Computed values

1. Hf4Se3S5, sheet: HSE06@PBE electron affinity (EA) 4.80 eV
2. Sc2BiSbSe4Te2, sheet, +2% biaxial strain in its plane: DFT-PBE (remark: doubtful) electron affinity (EA) 3.54 eV
3. AlAs₂I₂Nb, two-dimensional crystal: PBE+SOC (remark: doubtful) electron affinity (EA) 5.20 eV
4. CdPt₃Se₄, two-dimensional crystal: HSEsol (remark: doubtful) electron affinity (EA) 5.14 eV
5. Pt₃SSe₅, two-dimensional crystal: DFT-HSE06 (remark: doubtful) electron affinity (EA) 4.05 eV
6. CdI₂ (cadmium(II) iodide), two-dimensional crystal, +1% biaxial strain in its plane: DFT-PBE electron affinity (EA) 3.95 eV
7. PbSb₂Se₂Te₂, two-dimensional crystal: DFT (LDA) (remark: doubtful) electron affinity (EA) 5.36 eV
8. MnI₂ (manganese diiodide), two-dimensional crystal, +2% uniaxial strain along a shortest lattice vector: DFT-PBEsol electron affinity (EA) 4.21 eV
9. S₄SnTi, two-dimensional crystal, +1.2% biaxial strain in its plane: HSEsol electron affinity (EA) 6.30 eV
10. AgI₂In, two-dimensional crystal, +1.6% uniaxial strain along a shortest lattice vector, other dimensions held: LAK electron affinity (EA) 3.20 eV
11. ordered WS₀.₅Se₁.₅, two-dimensional crystal, +1% uniaxial strain in its plane, at right angles to a shortest lattice vector: DFT-PBE (remark: doubtful) electron affinity (EA) 3.54 eV
12. ordered W₀.₅Mo₀.₅SSe, two-dimensional crystal, +2.25% biaxial strain in its plane: DFT-PBE electron affinity (EA) 4.20 eV
13. BrGeN, two-dimensional crystal, on the lattice of TiNBr: DFT-PBE electron affinity (EA) 5.28 eV
14. GeSe (germanium monoselenide), two-dimensional crystal, +1.6% biaxial strain in its plane: DFT-PBE electron affinity (EA) 3.69 eV
15. GaTe, sheet: DFT-r2SCAN electron affinity (EA) 3.70 eV
16. BrPZn₂, two-dimensional crystal, -1.5% uniaxial strain along a shortest lattice vector: HSE06@PBE (remark: doubtful) electron affinity (EA) 3.57 eV
17. InSbSe₃, two-dimensional crystal: optB86b-vdW (remark: doubtful) electron affinity (EA) 5.28 eV
18. HfSe₂ (hafnium diselenide), two-dimensional crystal: DFT-PBE electron affinity (EA) 4.87 eV
19. MoS₃ (molybdenum trisulphide), two-dimensional crystal, +1.5% uniaxial strain along a shortest lattice vector: DFT-PBE (remark: doubtful: the cells may differ in a second way, such as a distortion that only some of them made, so their differences needn't come from the stated change) electron affinity (EA) 5.41 eV
20. Cl₂NiO₂Sn, two-dimensional crystal, +1.5% uniaxial strain along a shortest lattice vector: rSCAN (remark: doubtful) electron affinity (EA) 4.30 eV
21. BiSBr (bismuth sulfide bromide), two-dimensional crystal: DFT-r2SCAN electron affinity (EA) 5.02 eV
22. ordered In₀.₅Ga₀.₅S, two-dimensional crystal: DFT-r2SCAN (remark: doubtful) electron affinity (EA) 4.41 eV
23. Bi₂Se₃ (bismuth triselenide), two-dimensional crystal: DFT-r2SCAN electron affinity (EA) 5.08 eV
24. AgBP₂S₆, two-dimensional crystal, +0.75% biaxial strain in its plane: PBE0@PBE electron affinity (EA) 3.85 eV